Calculated properties

| Crystal | System | Method | Remark | Result |
|---|---|---|---|---|
| amorphous SiO<sub>2</sub> with 4.1 OH/nm² | reaction O-[C2H6ClSi]* + Hf(NMe2)4 → O-Hf(NMe2)3* + [C2H6ClSi]NMe2 (Hf(NMe2)4 = tetrakis(dimethylamido)hafnium) at a full inhibitor layer of dichlorodimethylsilane (bound by SiMe2Cl2 + H* → SiC2H6Cl* + HCl; 2.8 per nm²), at a gas pressure of 10 Pa, in a 1.45 nm² simulation cell | transition-state theory on r2SCAN+rVV10 | not checked against measurements; an unconfirmed saddle; one patch of a glass that a learned potential made; the slab has a lower form; with estimated vibrations | log10(net TOF / s⁻¹) at 150 °C, without competing reactions -29.7; log10(net TOF / s⁻¹) at 250 °C, without competing reactions -25.1; log10(net TOF / s⁻¹) at 350 °C, without competing reactions -21.9 |
| Ru(0001) (clean surface) | reaction HfCp2Me2 → C12H15Hf* + H* (by C-H scission; HfCp2Me2 = bis(cyclopentadienyl)dimethylhafnium) at a full inhibitor layer of pyridine (bound by pyridine → pyridine*; 2.5 per nm²), less one molecule per cell,, at a gas pressure of 10 Pa, in a 1.57 nm² simulation cell | transition-state theory on optB88-vdW//r2SCAN+rVV10 | not checked against measurements; with estimated vibrations | log10(net TOF / s⁻¹) at 150 °C, without competing reactions 4.1; log10(net TOF / s⁻¹) at 250 °C, without competing reactions 4.1; log10(net TOF / s⁻¹) at 350 °C, without competing reactions 4.0 |
| a-Si<sub>3</sub>N<sub>4</sub> with 4.3 NH<sub>2</sub>/nm² and 4.3 NH/nm² | reaction N-H* + MoF6 → N-MoF5* + HF at a full inhibitor layer of acetic acid (bound by AcOH + NH2* → C2H3O2* + NH3; 4.3 per nm²), at a gas pressure of 10 Pa, in a 1.16 nm² simulation cell | transition-state theory on rev-vdW-DF2//r2SCAN+rVV10 | not checked against measurements; its edge-sharing tetrahedra may be unusually reactive; one patch of a glass that a learned potential made; the slab has a lower form; with estimated vibrations | log10(net TOF / s⁻¹) at 250 °C, without competing reactions -7.5; log10(net TOF / s⁻¹) at 400 °C, without competing reactions -5.9; log10(net TOF / s⁻¹) at 550 °C, without competing reactions -4.8 |
| W(110) (clean surface) | reaction [C2H3O2]* + Zr(NMe2)4 → NMe2* + [C2H3O2]Zr(NMe2)3* (Zr(NMe2)4 = tetrakis(dimethylamido)zirconium) at a full inhibitor layer of acetic acid (bound by AcOH → C2H3O2* + ½ H2; 7.4 per nm²), less one molecule per cell,, at a gas pressure of 10 Pa, in a 1.48 nm² simulation cell | transition-state theory on optB88-vdW//r2SCAN+rVV10 | not checked against measurements; from a constrained structure, not a true saddle; the final products' energy is unknown; with estimated vibrations | log10(net TOF / s⁻¹) at 150 °C, without competing reactions -60.7; log10(net TOF / s⁻¹) at 250 °C, without competing reactions -50.5; log10(net TOF / s⁻¹) at 350 °C, without competing reactions -43.5 |
| amorphous Al2O3 with 7.2 OH per nm² | reaction W(CO)6 → W(CO)5* + CO at a full inhibitor layer of aniline (bound by aniline + OH* → C6H6N* + H2O; 4.5 per nm²), less one molecule per cell,, 1.11 nm² cell, gas at 10 Pa | transition-state theory on rev-vdW-DF2//r2SCAN+rVV10 | not checked against measurements; from a constrained structure, not a true saddle; one patch of a glass that a learned potential made; the slab has a lower form; with estimated vibrations | log10(net TOF / s⁻¹) at 150 °C, without competing reactions -31.0; log10(net TOF / s⁻¹) at 250 °C, without competing reactions -25.2; log10(net TOF / s⁻¹) at 350 °C, without competing reactions -21.2 |
| amorphous HfO2 with 6.7 OH per nm² | reaction O-H* + EtI → O-C2H5* + HI (EtI = iodoethane), 1.19 nm² cell, gas at 10 Pa | transition-state theory on rev-vdW-DF2//r2SCAN+rVV10 | this method missed its lab check on sticking probabilities; one patch of a glass that a learned potential made; the saddle may be that of another motion | log10(net TOF / s⁻¹) at 150 °C, without competing reactions -5.9; log10(net TOF / s⁻¹) at 250 °C, without competing reactions -4.9; log10(net TOF / s⁻¹) at 350 °C, without competing reactions -4.1; log10(net TOF / s⁻¹) at 450 °C, without competing reactions -3.5 |
| bare TiN(100) | reaction Ru(chd)(CO)3 → C9H7O3Ru* + H* (by C-H scission, on the surface's metal atoms; Ru(chd)(CO)3 = tricarbonyl(1,3-cyclohexadiene)ruthenium) at a full inhibitor layer of acetylacetone (enol) (bound by Hacac → C5H7O2* + ½ H2; 3.4 per nm²), less one molecule per cell,, 1.78 nm² cell, gas at 10 Pa | transition-state theory on rev-vdW-DF2//r2SCAN+rVV10 | not checked against measurements; from a constrained structure, not a true saddle; its electronic state is in doubt; the final products' energy is unknown; with estimated vibrations | log10(net TOF / s⁻¹) at 150 °C, without competing reactions -23.8; log10(net TOF / s⁻¹) at 250 °C, without competing reactions -19.6; log10(net TOF / s⁻¹) at 350 °C, without competing reactions -16.7 |